First-principles data

r2SCAN gives an O atom (bonded to 2 In and 1 Zn; 2.61 Å from the defect) at an O vacancy holding one H (charge -1; as H on metal; the missing O was bonded to 1 In, 1 Ga and 2 Zn; nearest metals Ga at 2.0 Å, In at 2.1 Å, Zn at 2.3 Å, Zn at 2.4 Å and In at 3.6 Å) in a-InGaZnO4 (remark: not checked against measurements; a learned potential made the glass; it may ionize in a larger cell; metals trap two of the electrons, and in HSE06 such forms are almost never as stable as charge +1; without the cell's charged background, about 0.2 eV higher per unit of positive charge; with the core hole its sign may differ) an initial-state O 1s core-level shift (CLS) from the mean O binding energy in the defect-free film of -0.36 eV and an initial-state O 1s core-level shift (CLS) from the same atom's binding energy in the pristine structure of 0.05 eV.

r2SCAN gives an O atom (bonded to 2 In and 1 Ga; 2.24 Å from the defect) at an O vacancy holding one H (charge +1; as H on metal; the missing O was bonded to 2 In, 1 Ga and 1 Zn; nearest metals Ga at 1.8 Å, In at 2.1 Å, Zn at 2.5 Å, In at 2.5 Å and In at 3.6 Å) in a-InGaZnO (In:Ga:Zn = 2:3:1) (remark: not checked against measurements; a learned potential made the glass; without the cell's charged background, about 0.2 eV higher per unit of positive charge; with the core hole its sign may differ) an initial-state O 1s core-level shift (CLS) from the mean O binding energy in the defect-free film of 0.15 eV and an initial-state O 1s core-level shift (CLS) from the same atom's binding energy in the pristine structure of 0.42 eV.

r2SCAN gives an O atom (bonded to 1 In and 2 Ga; 2.75 Å from the defect) at an O vacancy (charge +2; the missing O was bonded to 1 In and 2 Ga; nearest metals Ga at 2.3 Å, Ga at 2.4 Å, In at 2.4 Å, Ga at 3.1 Å and Ga at 3.1 Å) in amorphous InGaO_x (In/Ga = 2/1) (remark: not checked against measurements; a learned potential made the glass; the structure isn't a minimum in HSE06; includes a lasting rearrangement of the glass; without the cell's charged background, about 0.2 eV higher per unit of positive charge; with the core hole its sign may differ) an initial-state O 1s core-level shift (CLS) from the mean O binding energy in the defect-free film of 0.53 eV and an initial-state O 1s core-level shift (CLS) from the same atom's binding energy in the pristine structure of 0.48 eV.

r2SCAN predicts that an O atom (bonded to 3 In and 1 Zn; 3.50 Å from the defect) at an O vacancy (charge 0; the missing O was bonded to 3 In; nearest metals In at 1.7 Å, In at 1.8 Å, In at 2.2 Å, In at 3.2 Å and Ga at 3.6 Å) in a-InGaZnO (In:Ga:Zn = 3:1:1) (remark: not checked against measurements; a learned potential made the glass; with the core hole its sign may differ) has an initial-state O 1s core-level shift (CLS) from the mean O binding energy in the defect-free film of 0.33 eV and an initial-state O 1s core-level shift (CLS) from the same atom's binding energy in the pristine structure of -0.14 eV.

r2SCAN gives an O atom (bonded to 2 Ga and 1 Zn; 3.87 Å from the defect) at interstitial H (charge +1; as a hydroxyl; nearest metals Zn at 2.2 Å, Zn at 2.4 Å, Ga at 2.4 Å, Zn at 2.5 Å and Zn at 2.5 Å) in amorphous In-Ga-Zn oxide (In:Ga:Zn = 1:3:2) (remark: not checked against measurements; a learned potential made the glass; without the cell's charged background, about 0.2 eV higher per unit of positive charge; with the core hole its sign may differ) an initial-state O 1s core-level shift (CLS) from the mean O binding energy in the defect-free film of 0.40 eV and an initial-state O 1s core-level shift (CLS) from the same atom's binding energy in the pristine structure of 0.50 eV.

r2SCAN predicts that an O atom (bonded to 2 In and 1 Ga; 2.94 Å from the defect) at an O vacancy (charge +2; the missing O was bonded to 2 In and 1 Ga; nearest metals In at 2.2 Å, In at 2.4 Å, Ga at 2.8 Å, Ga at 3.1 Å and Ga at 3.4 Å) in amorphous InGaO_x (In/Ga = 1/1) (remark: not checked against measurements; a learned potential made the glass; includes a lasting rearrangement of the glass; without the cell's charged background, about 0.2 eV higher per unit of positive charge; with the core hole its sign may differ) has an initial-state O 1s core-level shift (CLS) from the mean O binding energy in the defect-free film of 0.15 eV and an initial-state O 1s core-level shift (CLS) from the same atom's binding energy in the pristine structure of 0.39 eV.

r2SCAN gives an O atom (bonded to 1 Ga and 2 Zn; 2.16 Å from the defect) at interstitial H (charge +1; as a hydroxyl; nearest metals Zn at 2.4 Å, Zn at 2.5 Å, Zn at 2.5 Å, Zn at 2.6 Å and Zn at 2.6 Å) in amorphous GaZnO_x (Ga/Zn = 1/5) (remark: not checked against measurements; a learned potential made the glass; without the cell's charged background, about 0.2 eV higher per unit of positive charge; with the core hole its sign may differ) an initial-state O 1s core-level shift (CLS) from the mean O binding energy in the defect-free film of -0.23 eV and an initial-state O 1s core-level shift (CLS) from the same atom's binding energy in the pristine structure of 0.26 eV.

r2SCAN predicts that an O atom (bonded to 2 In and 2 Ga; 2.50 Å from the defect) at an O vacancy holding one H (charge +1; as H on metal; the missing O was bonded to 1 In and 3 Ga; nearest metals Ga at 2.0 Å, In at 2.3 Å, Ga at 2.4 Å, Ga at 2.9 Å and In at 3.6 Å) in amorphous InGaO_x (In/Ga = 1/5) (remark: not checked against measurements; a learned potential made the glass; without the cell's charged background, about 0.2 eV higher per unit of positive charge; with the core hole its sign may differ) has an initial-state O 1s core-level shift (CLS) from the mean O binding energy in the defect-free film of 0.59 eV and an initial-state O 1s core-level shift (CLS) from the same atom's binding energy in the pristine structure of 0.18 eV.